At the LAK + Boltzmann transport level, bcc W(110) with one adsorbed Cl atom per cell (114 Å² surface cell) (remark: the same calculation in r2SCAN missed its lab check) shows a diffuseness 1 - p of electron scattering (share of drift momentum lost, 0 if specular) of 0.142, an added resistivity times thickness per surface of a thick film (averaged over current directions) of 2.32 μΩ cm nm, an added resistivity times thickness per surface of a thick film (current along [001]) of 2.66 μΩ cm nm, an added resistivity times thickness per surface of a thick film (current along [1-10]) of 1.98 μΩ cm nm, a diffuse-scattering cross-section per defect of 12.9 Å² and a rise in resistivity times thickness over the clean surface's, scaled to one defect per nm² of 2.11 μΩ cm nm. According to LAK + Boltzmann transport, fcc Rh(111) with one adsorbed Ta atom per cell (100 Å² surface cell) (remark: the same calculation in r2SCAN missed its lab check) has a diffuseness 1 - p of electron scattering (share of drift momentum lost, 0 if specular) of 0.844, an added resistivity times thickness per surface of a thick film of 4.37 μΩ cm nm, a diffuse-scattering cross-section per defect of 19.0 Å² and a rise in resistivity times thickness over the clean surface's, scaled to one defect per nm² of 0.98 μΩ cm nm. At the PBEsol + Boltzmann transport level, a (100)-oriented CsCl-type RuAl surface ending in a layer of Al and carrying one F adatom per simulation cell (142 Å² surface supercell) (remark: the same calculation in r2SCAN missed its lab check on pure metals; a wider cell would probably scatter more) shows a diffuseness 1 - p of electron scattering (share of drift momentum lost, 0 if specular) of 0.022, an added resistivity times thickness per surface of a thick film of 0.19 μΩ cm nm, a diffuse-scattering cross-section per defect of 1.3 Å² and a rise in resistivity times thickness over the clean surface's, scaled to one defect per nm² of 0.11 μΩ cm nm. At the PBEsol with spin–orbit coupling + Boltzmann transport level, fcc Ir(111) roughened by a two-layer-high mound of about one monolayer of its own atoms (102 Å² surface supercell) (remark: the same calculation in r2SCAN missed its lab check) shows a diffuseness 1 - p of electron scattering (share of drift momentum lost, 0 if specular) of 0.881 and an added resistivity times thickness per surface of a thick film of 5.49 μΩ cm nm. At the r2SCAN + Boltzmann transport level, SiO2/Cu(110) interface with fcc Cu and a thin melt-quenched SiO2 layer (layer coverage 39 nm⁻², mean over 2 configurations, surface supercell area 108 Å²) (remark: this method missed its lab check; a learned potential made the layer) shows a diffuseness 1 - p of electron scattering (share of drift momentum lost, 0 if specular) of 0.357, an added resistivity times thickness per surface of a thick film (averaged over current directions) of 4.70 μΩ cm nm, an added resistivity times thickness per surface of a thick film (current along [1-10]) of 4.48 μΩ cm nm and an added resistivity times thickness per surface of a thick film (current along [001]) of 4.92 μΩ cm nm. At the PBEsol + Boltzmann transport level, D513 Ni2Al3(11-20) under a thin melt-quenched TiN layer (layer coverage 44 nm⁻², mean over 2 configurations, surface supercell area 135 Å²) (remark: the same calculation in r2SCAN missed its lab check on pure metals; a learned potential made the layer; so thin a layer can crystallize, which makes the result depend on the cell) shows a diffuseness 1 - p of electron scattering (share of drift momentum lost, 0 if specular) of 0.836, an added resistivity times thickness per surface of a thick film (averaged over current directions) of 23.25 μΩ cm nm, an added resistivity times thickness per surface of a thick film (current along [0001]) of 27.73 μΩ cm nm and an added resistivity times thickness per surface of a thick film (current along [1-100]) of 18.77 μΩ cm nm. At the r2SCAN + Boltzmann transport level, CsCl-type NiAl(110) carrying a lone Cl adsorbate in every surface cell (93 Å² surface supercell) (remark: this method missed its lab check on pure metals) shows a diffuseness 1 - p of electron scattering (share of drift momentum lost, 0 if specular) of 0.421, an added resistivity times thickness per surface of a thick film (averaged over current directions) of 5.83 μΩ cm nm, an added resistivity times thickness per surface of a thick film (current along [001]) of 5.00 μΩ cm nm, an added resistivity times thickness per surface of a thick film (current along [1-10]) of 6.65 μΩ cm nm, a diffuse-scattering cross-section per defect of 20.1 Å² and a rise in resistivity times thickness over the clean surface's, scaled to one defect per nm² of 2.78 μΩ cm nm. According to LAK + Boltzmann transport, fcc Ir(100) under a thin melt-quenched Ru layer (layer of 27 atoms per nm², mean of 2 samples, 118 Å² surface cell) (remark: the same calculation in r2SCAN missed its lab check; a learned potential made the layer; so thin a layer can crystallize, which makes the result depend on the cell) has a diffuseness 1 - p of electron scattering (share of drift momentum lost, 0 if specular) of 0.444 and an added resistivity times thickness per surface of a thick film of 3.34 μΩ cm nm. At the r2SCAN + Boltzmann transport level, hcp Ru(10-10) with one adsorbed S atom per cell (cut with its top layer 0.78 Å above the next, 92 Å² surface cell) (remark: this method missed its lab check) shows a diffuseness 1 - p of electron scattering (share of drift momentum lost, 0 if specular) of 0.649, an added resistivity times thickness per surface of a thick film (averaged over current directions) of 4.39 μΩ cm nm, an added resistivity times thickness per surface of a thick film (current along [1-210]) of 5.44 μΩ cm nm, an added resistivity times thickness per surface of a thick film (current along [0001]) of 3.32 μΩ cm nm, a diffuse-scattering cross-section per defect of 18.0 Å² and a rise in resistivity times thickness over the clean surface's, scaled to one defect per nm² of 1.22 μΩ cm nm. At the PBEsol + Boltzmann transport level, D513 Cu2Al3(11-20) roughened by 0.5 monolayer of its own atoms on random lattice sites (sample-averaged (N = 2), 142 Å² surface area per cell) (remark: the same calculation in r2SCAN missed its lab check on pure metals; a wider cell would probably scatter more) shows a diffuseness 1 - p of electron scattering (share of drift momentum lost, 0 if specular) of 0.721, an added resistivity times thickness per surface of a thick film (averaged over current directions) of 19.41 μΩ cm nm, an added resistivity times thickness per surface of a thick film (current along [0001]) of 23.10 μΩ cm nm and an added resistivity times thickness per surface of a thick film (current along [1-100]) of 15.69 μΩ cm nm. According to r2SCAN + Boltzmann transport, Al-terminated θ-CuAl2(101) with a flat, clean surface (cut with its top layer 0.34 Å above the next (Cu) layer, primitive surface cell) (remark: this method missed its lab check on pure metals) has a diffuseness 1 - p of electron scattering (share of drift momentum lost, 0 if specular) of 0.946, an added resistivity times thickness per surface of a thick film (averaged over current directions) of 14.21 μΩ cm nm, an added resistivity times thickness per surface of a thick film (current along [010]) of 14.96 μΩ cm nm, an added resistivity times thickness per surface of a thick film (current along [10-1]) of 13.48 μΩ cm nm, a diffuseness 1 - p of electron scattering (share of drift momentum lost, 0 if specular) (before relaxation) of 0.973 and an added resistivity times thickness per surface of a thick film (if it were fully diffuse) of 15.02 μΩ cm nm. At the PBEsol + Boltzmann transport level, Al-terminated C2/m CuAl(001) under a thin melt-quenched Al2O3 layer (layer of 51 atoms per nm², mean of 2 samples, cut with its top layer 0.22 Å above the next (Al) layer, termination variant 1, 146 Å² surface cell, cell with β = 125°) (remark: the same calculation in r2SCAN missed its lab check on pure metals; a learned potential made the layer; the bare face reconstructs in this cell) shows a diffuseness 1 - p of electron scattering (share of drift momentum lost, 0 if specular) of 0.775, an added resistivity times thickness per surface of a thick film (averaged over current directions) of 17.97 μΩ cm nm, an added resistivity times thickness per surface of a thick film (current along [010]) of 14.02 μΩ cm nm and an added resistivity times thickness per surface of a thick film (current along [100]) of 21.90 μΩ cm nm. At the LAK + Boltzmann transport level, atomic chlorine adsorbed on the Mo–Si termination of A15-structured Mo3Si(100) at one atom per cell (95 Å² surface supercell) (remark: the same calculation in r2SCAN missed its lab check on pure metals) shows a diffuseness 1 - p of electron scattering (share of drift momentum lost, 0 if specular) of 0.325, an added resistivity times thickness per surface of a thick film (averaged over current directions) of 6.55 μΩ cm nm, an added resistivity times thickness per surface of a thick film (current along the less resistive of two perpendicular surface axes) of 6.54 μΩ cm nm, an added resistivity times thickness per surface of a thick film (current along the more resistive of two perpendicular surface axes) of 6.57 μΩ cm nm, a diffuse-scattering cross-section per defect of 21.5 Å² and a rise in resistivity times thickness over the clean surface's, scaled to one defect per nm² of 4.33 μΩ cm nm. According to LAK + Boltzmann transport, Al2O3/RuSi(110) interface with a thin melt-quenched Al2O3 layer on CsCl-type RuSi (layer coverage 52 nm⁻², mean over 2 configurations, surface supercell area 96 Å²) (remark: the same calculation in r2SCAN missed its lab check on pure metals; a learned potential made the layer; a wider cell would probably scatter more) has a diffuseness 1 - p of electron scattering (share of drift momentum lost, 0 if specular) of 0.477, an added resistivity times thickness per surface of a thick film (averaged over current directions) of 15.43 μΩ cm nm, an added resistivity times thickness per surface of a thick film (current along [001]) of 14.46 μΩ cm nm and an added resistivity times thickness per surface of a thick film (current along [1-10]) of 16.42 μΩ cm nm. According to r2SCAN + Boltzmann transport, fluorite PtAl2(110) with one adsorbed O atom per cell (148 Å² surface cell) (remark: this method missed its lab check on pure metals) has a diffuseness 1 - p of electron scattering (share of drift momentum lost, 0 if specular) of 0.535, an added resistivity times thickness per surface of a thick film (averaged over current directions) of 7.78 μΩ cm nm, an added resistivity times thickness per surface of a thick film (current along [1-10]) of 7.18 μΩ cm nm, an added resistivity times thickness per surface of a thick film (current along [001]) of 8.38 μΩ cm nm, a diffuse-scattering cross-section per defect of 25.3 Å² and a rise in resistivity times thickness over the clean surface's, scaled to one defect per nm² of 3.68 μΩ cm nm. At the LAK + Boltzmann transport level, hcp Ru(11-20) under a thin melt-quenched Ta layer (layer coverage 26 nm⁻², mean over 2 configurations, surface supercell area 80 Å²) (remark: the same calculation in r2SCAN missed its lab check; a learned potential made the layer; so thin a layer can crystallize, which makes the result depend on the cell) shows a diffuseness 1 - p of electron scattering (share of drift momentum lost, 0 if specular) of 0.518, an added resistivity times thickness per surface of a thick film (averaged over current directions) of 3.98 μΩ cm nm, an added resistivity times thickness per surface of a thick film (current along [0001]) of 2.57 μΩ cm nm and an added resistivity times thickness per surface of a thick film (current along [1-100]) of 5.39 μΩ cm nm. At the LAK + Boltzmann transport level, L10 TiAl(111) roughened by a half-monolayer strip of its own atoms between two straight steps (steps spaced roughly 14.8 Å apart, supercell area A = 83 Å²) (remark: the same calculation in r2SCAN missed its lab check on pure metals; a lower electronic state was found but not used) shows a diffuseness 1 - p of electron scattering (share of drift momentum lost, 0 if specular) of 0.881, an added resistivity times thickness per surface of a thick film (averaged over current directions) of 16.06 μΩ cm nm, an added resistivity times thickness per surface of a thick film (current along [1-10], parallel to the steps) of 10.55 μΩ cm nm and an added resistivity times thickness per surface of a thick film (current along [11-2], across the steps) of 21.45 μΩ cm nm. At the r2SCAN + Boltzmann transport level, Si-terminated C54 TiSi2(010) under a thin melt-quenched TiN layer (layer of 44 atoms per nm², mean of 2 samples, cut with its top layer 0.72 Å above the next (Ti) layer, 163 Å² surface cell, with a the shortest axis and c the longest) (remark: this method missed its lab check on pure metals; a learned potential made the layer; the bare face reconstructs in this cell; so thin a layer can crystallize, which makes the result depend on the cell) shows a diffuseness 1 - p of electron scattering (share of drift momentum lost, 0 if specular) of 0.801, an added resistivity times thickness per surface of a thick film (averaged over current directions) of 15.50 μΩ cm nm, an added resistivity times thickness per surface of a thick film (current along [100]) of 14.68 μΩ cm nm and an added resistivity times thickness per surface of a thick film (current along [001]) of 16.35 μΩ cm nm. At the r2SCAN + Boltzmann transport level, C/AuAl2(110) (fluorite structure, 1 adatom/cell) (153 Å² surface supercell) (remark: this method missed its lab check on pure metals; the bare face reconstructs in this cell) shows a diffuseness 1 - p of electron scattering (share of drift momentum lost, 0 if specular) of 0.757, an added resistivity times thickness per surface of a thick film (averaged over current directions) of 13.45 μΩ cm nm, an added resistivity times thickness per surface of a thick film (current along [1-10]) of 14.23 μΩ cm nm, an added resistivity times thickness per surface of a thick film (current along [001]) of 12.68 μΩ cm nm, a diffuse-scattering cross-section per defect of 72.5 Å² and a rise in resistivity times thickness over the clean surface's, scaled to one defect per nm² of 12.88 μΩ cm nm. At the PBEsol + Boltzmann transport level, face-centered cubic Cu(110) with randomly deposited, annealed F at an areal density of 8.3 atoms/nm² (sample-averaged (N = 2), 108 Å² surface area per cell) (remark: the same calculation in r2SCAN missed its lab check) shows a diffuseness 1 - p of electron scattering (share of drift momentum lost, 0 if specular) of 0.359, an added resistivity times thickness per surface of a thick film (averaged over current directions) of 4.70 μΩ cm nm, an added resistivity times thickness per surface of a thick film (current along [1-10]) of 4.82 μΩ cm nm and an added resistivity times thickness per surface of a thick film (current along [001]) of 4.59 μΩ cm nm. According to r2SCAN + Boltzmann transport, Mo-terminated A15 Mo3Al(100) with a flat, clean surface (primitive surface cell) (remark: this method missed its lab check on pure metals) has a diffuseness 1 - p of electron scattering (share of drift momentum lost, 0 if specular) of 0.037, an added resistivity times thickness per surface of a thick film (averaged over current directions) of 1.30 μΩ cm nm, an added resistivity times thickness per surface of a thick film (current along the less resistive of two perpendicular surface axes) of 1.02 μΩ cm nm, an added resistivity times thickness per surface of a thick film (current along the more resistive of two perpendicular surface axes) of 1.58 μΩ cm nm, a diffuseness 1 - p of electron scattering (share of drift momentum lost, 0 if specular) (before relaxation) of 0.042 and an added resistivity times thickness per surface of a thick film (if it were fully diffuse) of 34.88 μΩ cm nm. According to r2SCAN + Boltzmann transport, clean, flat V-terminated C40-VSi2(10-10) surface (cut leaving the top layer 0.64 Å over a (Si) layer, smallest surface repeat unit) (remark: this method missed its lab check on pure metals) has a diffuseness 1 - p of electron scattering (share of drift momentum lost, 0 if specular) of 0.424, an added resistivity times thickness per surface of a thick film (averaged over current directions) of 12.13 μΩ cm nm, an added resistivity times thickness per surface of a thick film (current along [1-210]) of 14.64 μΩ cm nm, an added resistivity times thickness per surface of a thick film (current along [0001]) of 9.62 μΩ cm nm, a diffuseness 1 - p of electron scattering (share of drift momentum lost, 0 if specular) (before relaxation) of 0.420 and an added resistivity times thickness per surface of a thick film (if it were fully diffuse) of 28.61 μΩ cm nm. At the r2SCAN + Boltzmann transport level, Si-terminated fluorite NiSi2(111) with a flat, clean surface (cut with its top layer 1.55 Å above the next (Si) layer, primitive surface cell) (remark: this method missed its lab check on pure metals) shows a diffuseness 1 - p of electron scattering (share of drift momentum lost, 0 if specular) of 0.512, an added resistivity times thickness per surface of a thick film of 15.53 μΩ cm nm, a diffuseness 1 - p of electron scattering (share of drift momentum lost, 0 if specular) (before relaxation) of 0.512 and an added resistivity times thickness per surface of a thick film (if it were fully diffuse) of 30.32 μΩ cm nm. According to r2SCAN + Boltzmann transport, Si-terminated C49 ZrSi2(110) with a flat, clean surface (cut with its top layer 0.37 Å above the next (Si) layer, primitive surface cell) (remark: this method missed its lab check on pure metals) has a diffuseness 1 - p of electron scattering (share of drift momentum lost, 0 if specular) of 0.692, an added resistivity times thickness per surface of a thick film (averaged over current directions) of 39.34 μΩ cm nm, an added resistivity times thickness per surface of a thick film (current along [001]) of 25.96 μΩ cm nm, an added resistivity times thickness per surface of a thick film (current along [1-10]) of 52.69 μΩ cm nm, a diffuseness 1 - p of electron scattering (share of drift momentum lost, 0 if specular) (before relaxation) of 0.677 and an added resistivity times thickness per surface of a thick film (if it were fully diffuse) of 56.89 μΩ cm nm. At the LAK + Boltzmann transport level, Si-terminated C54 TiSi2(010) roughened by 0.5 monolayer of its own atoms on random lattice sites (mean of 2 samples, cut with its top layer 0.72 Å above the next (Ti) layer, 163 Å² surface cell, with a the shortest axis and c the longest) (remark: the same calculation in r2SCAN missed its lab check on pure metals; the bare face reconstructs in this cell) shows a diffuseness 1 - p of electron scattering (share of drift momentum lost, 0 if specular) of 0.816, an added resistivity times thickness per surface of a thick film (averaged over current directions) of 15.81 μΩ cm nm, an added resistivity times thickness per surface of a thick film (current along [100]) of 14.69 μΩ cm nm and an added resistivity times thickness per surface of a thick film (current along [001]) of 16.98 μΩ cm nm. According to r2SCAN + Boltzmann transport, Pd/Si-terminated Fe2P-type Pd2Si(10-10) with a flat, clean surface (primitive surface cell) (remark: this method missed its lab check on pure metals) has a diffuseness 1 - p of electron scattering (share of drift momentum lost, 0 if specular) of 0.389, an added resistivity times thickness per surface of a thick film (averaged over current directions) of 11.93 μΩ cm nm, an added resistivity times thickness per surface of a thick film (current along [0001]) of 5.44 μΩ cm nm, an added resistivity times thickness per surface of a thick film (current along [1-210]) of 18.42 μΩ cm nm, a diffuseness 1 - p of electron scattering (share of drift momentum lost, 0 if specular) (before relaxation) of 0.387 and an added resistivity times thickness per surface of a thick film (if it were fully diffuse) of 30.64 μΩ cm nm. According to PBEsol + Boltzmann transport, Al-terminated Os2Al3-type Ru2Al3(001) with a flat, clean surface (cut with its top layer 1.26 Å above the next (Ru) layer, primitive surface cell) (remark: the same calculation in r2SCAN missed its lab check on pure metals) has a diffuseness 1 - p of electron scattering (share of drift momentum lost, 0 if specular) of 0.003, an added resistivity times thickness per surface of a thick film of 0.05 μΩ cm nm, a diffuseness 1 - p of electron scattering (share of drift momentum lost, 0 if specular) (before relaxation) of 0.002 and an added resistivity times thickness per surface of a thick film (if it were fully diffuse) of 16.84 μΩ cm nm. According to r2SCAN + Boltzmann transport, CsCl-type IrAl(110) with one adsorbed N atom per cell (101 Å² surface cell) (remark: this method missed its lab check on pure metals; a wider cell would probably scatter more) has a diffuseness 1 - p of electron scattering (share of drift momentum lost, 0 if specular) of 0.335, an added resistivity times thickness per surface of a thick film (averaged over current directions) of 14.56 μΩ cm nm, an added resistivity times thickness per surface of a thick film (current along [001]) of 6.00 μΩ cm nm, an added resistivity times thickness per surface of a thick film (current along [1-10]) of 22.86 μΩ cm nm, a diffuse-scattering cross-section per defect of 8.8 Å² and a rise in resistivity times thickness over the clean surface's, scaled to one defect per nm² of 3.82 μΩ cm nm. According to PBEsol + Boltzmann transport, MnP-type NiSi(010) under a monolayer of hexagonal BN (114 Å² surface supercell) (remark: the same calculation in r2SCAN missed its lab check on pure metals) has a diffuseness 1 - p of electron scattering (share of drift momentum lost, 0 if specular) of 0.388, an added resistivity times thickness per surface of a thick film (averaged over current directions) of 8.45 μΩ cm nm, an added resistivity times thickness per surface of a thick film (current along [100]) of 5.71 μΩ cm nm and an added resistivity times thickness per surface of a thick film (current along [001]) of 11.16 μΩ cm nm. At the LAK + Boltzmann transport level, Al-terminated L12 Al3Zr(100) with a flat, clean surface (primitive in-plane cell) (remark: the same calculation in r2SCAN missed its lab check on pure metals) shows a diffuseness 1 - p of electron scattering (share of drift momentum lost, 0 if specular) of 0.177, an added resistivity times thickness per surface of a thick film of 3.30 μΩ cm nm, a diffuseness 1 - p of electron scattering (share of drift momentum lost, 0 if specular) (before relaxation) of 0.183 and an added resistivity times thickness per surface of a thick film (if it were fully diffuse) of 18.69 μΩ cm nm. According to PBEsol + Boltzmann transport, D513 Ni2Al3(11-20) with one adsorbed O atom per cell (135 Å² surface cell) (remark: the same calculation in r2SCAN missed its lab check on pure metals) has a diffuseness 1 - p of electron scattering (share of drift momentum lost, 0 if specular) of 0.387, an added resistivity times thickness per surface of a thick film (averaged over current directions) of 10.75 μΩ cm nm, an added resistivity times thickness per surface of a thick film (current along [0001]) of 12.71 μΩ cm nm, an added resistivity times thickness per surface of a thick film (current along [1-100]) of 8.79 μΩ cm nm, a diffuse-scattering cross-section per defect of 37.4 Å² and a rise in resistivity times thickness over the clean surface's, scaled to one defect per nm² of 10.38 μΩ cm nm. At the PBEsol + Boltzmann transport level, Si-terminated fluorite CoSi2(111) with one adsorbed C atom per cell (cut with its top layer 0.77 Å above the next (Co) layer, 147 Å² surface cell) (remark: the same calculation in r2SCAN missed its lab check on pure metals) shows a diffuseness 1 - p of electron scattering (share of drift momentum lost, 0 if specular) of 0.543, an added resistivity times thickness per surface of a thick film of 10.09 μΩ cm nm, a diffuse-scattering cross-section per defect of 30.6 Å² and a rise in resistivity times thickness over the clean surface's, scaled to one defect per nm² of 5.69 μΩ cm nm.